{"formula": "tetragonal GaAlSb2", "sg": "P-4m2", "case": "neutral V_Sb (next to 4 Ga), 48-atom cell", "xc": "DFT-LDA", "calculated energy gap between occupied and unoccupied states [eV]": 0.000}
{"formula": "hexagonal ScMoC2(11-20) slab", "sg": "P63/mmc", "case": "6.2 Å film", "xc": "HSE06 hybrid DFT", "calculated bandgap energy [eV]": 0.0}
{"formula": "trigonal CsK2At3(10-10) slab", "sg": "P-3m1", "case": "9.0 Å film", "xc": "DFT-LDA", "calculated direct band gap [eV]": 2.158}
{"formula": "monoclinic HfZrSn2S8", "sg": "P2/m", "case": "neutral Cu_i, 24-atom cell, from the pure elements", "xc": "r2SCAN+D3(BJ)", "defect formation enthalpy ΔHf [eV]": -0.4}
{"formula": "tetragonal V5W2Cr", "sg": "I4/mmm", "xc": "MACE-MPA-0 (machine-learned potential)", "remark": "without LO-TO splitting", "ω_max(Γ) [cm^-1]": 305}
{"formula": "tetragonal Mg3Sc4Al(110) slab", "sg": "P4/mmm", "case": "4.9 Å film", "xc": "PET-MAD-S 1.6 (machine-learned potential)", "E_surf [J/m2]": 1.2}
{"formula": "trigonal Ga3As2Sb", "sg": "P31m", "case": "Ge_As (site 2 of 2), 1 in 12", "xc": "r2SCAN meta-GGA", "unit-cell edge length a [Å]": 7.107, "unit-cell parameter c [Å]": 6.774, "doped-site bond distance d_avg, averaged over the 4 nearest neighbours [Å]": 2.441, "ΔV_atom/V_atom [%]": -0.080}
{"formula": "monoclinic SrMg9Y2", "sg": "C2/m", "case": "Ca_Mg (site 2 of 3), 1 in 27", "xc": "HSE06 hybrid DFT", "DOS within ~0.4 eV of EF [states/eV per atom]": 0.659}
{"formula": "La2RhGe", "sg": "Amm2", "case": "neutral B interstitial, 24-atom cell", "xc": "HSE06 hybrid DFT", "DOS within ~0.4 eV of EF [states/eV per atom]": 0.537}
{"formula": "orthorhombic Rh2CuNiAl2", "sg": "Fmm2", "xc": "N12", "remark": "doubtful: it relaxed to a cell whose proportions differ from the given one's by over 8%", "DOS within ~0.4 eV of EF [states/eV per atom]": 0.626, "mixing energy relative to RhCuAl and RhNiAl in the Fmmm structure [meV per atom]": 4.950}
{"formula": "monoclinic NbVO5(010) slab", "sg": "P21/m", "case": "9.2 Å film", "xc": "HISS", "electron affinity χ [eV]": 4.5}
{"formula": "tetragonal MgSc2Mn", "sg": "P4/mmm", "xc": "r2SCAN meta-GGA", "DOS within ~0.4 eV of EF [states/eV per atom]": 0.919, "degree of spin polarisation around EF [%]": -31.82, "maximum local spin moment [Bohr magnetons]": 3.027}
{"formula": "tetragonal Y2ScZn(110) slab", "sg": "P4mm", "case": "9.7 Å film", "xc": "r2SCAN+SOC", "DOS within ~0.2 eV of EF [states/eV per atom]": 1.399}
{"formula": "hexagonal Mg14CuBi", "sg": "P-6m2", "xc": "r2SCAN meta-GGA", "DOS within ~0.4 eV of EF [states/eV per atom]": 0.358}
{"formula": "hexagonal Ti5Ge3N", "sg": "P63/mcm", "case": "C_N, 1 in 4", "xc": "DFT (PBEsol)", "DOS within ~0.4 eV of EF [states/eV per atom]": 0.579}
{"formula": "hexagonal CrIr(11-20) slab", "sg": "P-6m2", "case": "4.0 Å film", "xc": "DFT (PBEsol)", "remark": "doubtful", "degree of spin polarisation around EF [%]": 6.21}
{"formula": "orthorhombic HgZnS2", "sg": "Pmc21", "xc": "HSE06 hybrid DFT", "ΔHf [eV/atom]": -0.6}
{"formula": "tetragonal Cr2Pd5Pt", "sg": "I4/mmm", "xc": "DFT (PBEsol)", "remark": "not the ground state", "DOS within ~0.4 eV of EF [states/eV per atom]": 1.206, "degree of spin polarisation around EF [%]": 53.90, "G_VRH [GPa]": 91.75, "Hill-averaged Young's modulus [GPa]": 239.9, "maximum local spin moment [Bohr magnetons]": 2.668, "E_MCA (positive: easy axis, negative: easy plane) [meV per atom]": 0.349}
{"formula": "In6Al2P5As3", "sg": "P1", "case": "neutral As vacancy (next to 1 Al and 3 In), 32-atom cell, from the pure elements", "xc": "DFT (PBEsol)", "defect formation enthalpy ΔHf [eV]": 2.7}
{"formula": "monoclinic Ba2CN2I2(010) slab", "sg": "C2/m", "case": "7.1 Å film", "xc": "PET-OMAD-S (machine-learned potential)", "E_surf [J/m2]": 0.2}
{"formula": "monoclinic HfZrS2Se2", "sg": "P21/m", "case": "neutral Zr_Hf, 24-atom cell", "xc": "r2SCANh", "calculated largest energy gap near the Fermi level [eV]": 1.430, "calculated energy gap between occupied and unoccupied states [eV]": 1.430}
{"formula": "orthorhombic In5NAs4", "sg": "Imm2", "xc": "DFT (PBEsol)", "remark": "doubtful: it relaxed to a cell whose proportions differ from the given one's by over 8%", "DOS within ~0.4 eV of EF [states/eV per atom]": 0.059}
{"formula": "orthorhombic CaZn2AlSi(100) slab", "sg": "Imm2", "case": "12.0 Å film", "xc": "HSE06 hybrid DFT", "calculated bandgap energy [eV]": 0.0}
{"formula": "monoclinic Ge7Si4C3", "sg": "Cm", "xc": "DFT (PBEsol)", "remark": "doubtful: it relaxed to a cell whose proportions differ from the given one's by over 8%", "DOS within ~0.4 eV of EF [states/eV per atom]": 0.128}